DFT results

InGaZnO4 in a low-density amorphous state at 5.24 g/cm³, O atom (bonded to 2 In, 1 Ga and 1 Zn at 1.86 to 2.41 Å), defect-free, quenched sample 7 / LAK on r2SCAN geometries (remark: such values missed their lab check; a learned potential made the glass) / quadrupole coupling C_Q of ¹⁷O: 2.86 MHz